Simulation summary

compound	system	method	unit-cell edge length a [angstrom]	unit-cell edge length b [angstrom]	unit-cell parameter c [angstrom]	average nearest-neighbor distance at the 6-coordinate dopant site [angstrom]	ΔV/V (per-atom volumes) [%]
monoclinic aluminium niobate	Al-site Fe, 25% Fe	HSE	12.20	3.780	6.510	1.999	2.210